Computed values

| compound | symmetry | system | theory | remark | result |
|---|---|---|---|---|---|
| tetragonal NaS2 | I-42d, tetragonal | arsenic-on-sulfur substitution (As_S), crystallographic site 16e, x/a = 0.12, y/b = 0.65, z/c = 0.65 | r²SCAN with HSE06 band edges | - | number of unpaired spins in charge state +1 0.00; number of unpaired spins in charge state 0 1; number of unpaired spins in charge state -1 0.00 |
| triclinic Ca4N4Ti | P-1, triclinic | (101) surface, outermost layer Ca, subsurface CaN | r2SCAN | - | unoccupied surface-state position below the conduction band edge 1.14 eV; average surface stress (f_xx + f_yy)/2 (positive in tension) 0.8 N/m |
| monoclinic Mo2O8Zr | C2/m, monoclinic | niobium-on-molybdenum substitution (Nb_Mo) | r²SCAN+rVV10 with HSE06 band edges | - | ZPL (e⁻ capture at q = 0) 3.15 eV; reorganisation energy λ for electron capture by a centre of charge 0 1.15 eV; avg. phonon energy (e⁻ capture at q = 0) 76 meV; lower limit of the Huang-Rhys parameter for electron capture at q = 0 15.1; classical activation energy for non-radiative electron capture by a centre of charge 0 0.87 eV; PL band maximum ħω_max for radiative capture of a CBM electron in charge state 0 2.00 eV |
| orthorhombic Mg3N4W | Pmn21, orthorhombic | nitrogen-on-tungsten antisite defect (N_W) | r²SCAN with HSE06 band edges | - | number of unpaired spins in charge state +3 0.00; number of unpaired spins in charge state +2 1; number of unpaired spins in charge state +1 0.00; number of unpaired spins in charge state 0 1; number of unpaired spins in charge state -1 0.00 |
| m-O2Zr | - | hafnium-carbon pair (Hf_Zr–C_O) | r2SCAN | - | lowest total energy found for defects 3.88 Å apart minus that of the nearest pair in the -2 charge state -0.05 eV; lowest total energy found for defects 4.05 Å apart minus that of the nearest pair in the -2 charge state -0.04 eV; lowest total energy found for defects 4.27 Å apart minus that of the nearest pair in the -2 charge state -0.06 eV; lowest total energy found for defects 4.4 Å apart minus that of the nearest pair in the -2 charge state -0.06 eV; lowest total energy found for defects 4.47 Å apart minus that of the nearest pair in the -2 charge state -0.05 eV; lowest total energy found for defects 4.52 Å apart minus that of the nearest pair in the -2 charge state -0.04 eV |
| AgAlSiSe4 | I-4 | V on Al's site, in the growth that favours it most | r²SCAN+rVV10 with HSE06 band edges | - | charge-state +2 formation energy (E_F at the VB maximum) 0.37 eV; charge-state +1 formation energy (E_F at the VB maximum) 0.19 eV; charge-state 0 formation energy (E_F at the VB maximum) 0.73 eV; charge-state -1 formation energy (E_F at the VB maximum) 2.60 eV; charge-state -2 formation energy (E_F at the VB maximum) 5.91 eV |
| monoclinic Ga2InSb3 | Cc, monoclinic | (010) surface, outermost layer InGaSb, subsurface Sb, from the bulk band edges | HSE06 | - | IP 4.8 eV |
| orthorhombic CrO3Tl | Pnma, orthorhombic | (121) surface, outermost layer O, subsurface 2 O | r²SCAN+U | - | filled surface-state position with respect to the VB maximum 0.10 eV; average surface stress (f_xx + f_yy)/2 (positive in tension) 1.4 N/m |
| K4Ge(P2S6)2 | C2/c | (110) surface, ending in S over K and 2 S, from the bulk band edges | r²SCAN+rVV10 | - | IP 5.6 eV |
| orthorhombic Al4CaS7 | Pmn21, orthorhombic | terbium-on-calcium substitution (Tb_Ca) | r²SCAN with HSE06 band edges | - | PL FWHM (300 K, hole capture, initial charge 0) 0.31 eV |
| tetragonal Al2BeN4Si | I-42m, tetragonal | lithium-on-beryllium substitution (Li_Be) | r²SCAN with HSE06 band edges | further charges may be stable | ZPL (e⁻ capture at q = 0) 3.36 eV; reorganisation energy λ for electron capture by a centre of charge 0 0.77 eV; avg. phonon energy (e⁻ capture at q = 0) 85 meV; lower limit of the Huang-Rhys parameter for electron capture at q = 0 9.1; classical activation energy for non-radiative electron capture by a centre of charge 0 2.16 eV; PL band maximum ħω_max for radiative capture of a CBM electron in charge state 0 2.59 eV |
| hawleyite (CdS) | - | silver-on-cadmium substitution (Ag_Cd), in the growth regime where the defect forms most readily | r²SCAN with HSE06 band edges | further charges may be stable | energy of defect formation with the Fermi level at the gap centre 0.70 eV |
| orthorhombic CaCuSe2TeY | Cmcm, orthorhombic | interstitial hydrogen atom (H_i) | r²SCAN+rVV10 with HSE06 band edges | further charges may be stable | (+/−) transition level above the valence band 0.76 eV; (+/−) transition level below the conduction band 0.71 eV |
| tetragonal O5SiSr3 | P4/ncc, tetragonal | (101) surface, outermost layer half a plane of O, subsurface O, from the bulk band edges | r2SCAN | - | EA 0.4 eV |
| pyrochlore Lu2O7Sn2 | - | cerium-on-lutetium substitution (Ce_Lu) | r²SCAN with HSE06 band edges | further charges may be stable | (+/0) donor level above the valence band 2.79 eV; (+/0) donor level below the conduction band 1.63 eV |
| HoMoB4 | Pbam | Mo vacancy, in the growth that favours it most | r²SCAN with HSE06 band edges | further charges may be stable | charge-state -1 formation energy (E_F at the VB maximum) 3.91 eV; charge-state -2 formation energy (E_F at the VB maximum) 4.00 eV; charge-state -3 formation energy (E_F at the VB maximum) 4.70 eV; charge-state -4 formation energy (E_F at the VB maximum) 5.85 eV |
| M'-O4TaY | - | tungsten-on-tantalum substitution (W_Ta) | HSE06 | - | (+/0) donor level above the valence band 3.70 eV; (+/0) donor level below the conduction band 1.98 eV; (0/−) acceptor level above the valence band 4.61 eV; (0/−) acceptor level below the conduction band 1.06 eV; (−/3−) transition level above the valence band 5.59 eV; (−/3−) transition level below the conduction band 0.08 eV |
| MgCu2-type Al2Sr | Fd-3m, cubic | (100) surface, outermost layer half a plane of Sr, subsurface 2 Al | r2SCAN | - | γ_surf 0.9 J/m^2 |
| HfxZr1−xSe2 (x = 0.37) | P-3m1, trigonal | random mixed crystal | r²SCAN+rVV10 | - | mean Hf–Se NN distance 2.67 Å; mean Zr–Se NN distance 2.69 Å |
| MgInAlSe4 | I-4 | neutral Al vacancy, Al-rich | r²SCAN+rVV10 | - | E_f 4.7 eV |
| thortveitite (O7Sc2Si2) | - | cobalt-on-scandium substitution (Co_Sc) | r²SCAN with HSE06 band edges | - | ZPL (e⁻ capture at q = 0) 3.76 eV; reorganisation energy λ for electron capture by a centre of charge 0 0.97 eV; avg. phonon energy (e⁻ capture at q = 0) 83 meV; lower limit of the Huang-Rhys parameter for electron capture at q = 0 11.7; classical activation energy for non-radiative electron capture by a centre of charge 0 2.01 eV; PL band maximum ħω_max for radiative capture of a CBM electron in charge state 0 2.79 eV |
| Sm4Mg3Co2 | P2/m | Mg and Sm on each other's sites, charge: 0 | r2SCAN | - | swap energy ΔE_swap for two nearby atoms 0.89 eV |
| ScSb1−xAsx (x = 0.267) | Fm-3m, cubic | random mixed crystal | r²SCAN+rVV10 | - | mean Sc–Sb NN distance 2.91 Å; mean Sc–As NN distance 2.80 Å |
| Gd2CuO4 | Cmce | (111) surface, ending in O over 2 Cu, from the bulk band edges | HSE06 | - | IP 6.0 eV |
| trigonal In2SSe | P3m1, trigonal | - | HSE06 | - | theoretical E_g (1L) 1.50 eV |
| triclinic BiO11Sr2V3 | P-1, triclinic | vanadium-on-bismuth antisite defect | r²SCAN with HSE06 band edges | further charges may be stable | number of unpaired spins in charge state +2 0.00; number of unpaired spins in charge state +1 1; number of unpaired spins in charge state 0 2; number of unpaired spins in charge state -1 3 |
| trigonal CeCl6Cs2 | P-3m1, trigonal | (10-10) surface, outermost layer CsCl, subsurface 2 Cl | r²SCAN+rVV10 | - | γ_surf 0.2 J/m^2 |
| tetragonal BiCa2 | I4/mmm, tetragonal | (110) surface, outermost layer half a plane of Ca, subsurface CaBi | r²SCAN+rVV10 | - | perpendicular relaxation of the outermost calcium atoms away from the slab's central plane -0.14 Å |
| orthorhombic PtSr3 | Cmcm, orthorhombic | - | r²SCAN+rVV10 | - | D(E_F) with spin-orbit interaction 0.40 per eV per atom |
| monoclinic BiGaS6Y2 | P21/m, monoclinic | - | r²SCAN+rVV10 | - | layer exfoliation energy 63.4 meV Å⁻²; E_exfoliation 157 meV per atom; E_exf (unrelaxed layer) 86.7 meV Å⁻²; ionization potential (IP) of the isolated layer 4.49 eV |
| orthorhombic Br3CdRb | Pnma, orthorhombic | (100) surface, outermost layer Br, subsurface Rb, from the bulk band edges | r²SCAN+rVV10 | - | EA 3.5 eV |
| tetragonal Rh3W2Zn | P4/mmm, tetragonal | (101) surface, outermost layer WRh, subsurface RhZn | r2SCAN | - | γ_surf 2.8 J/m^2 |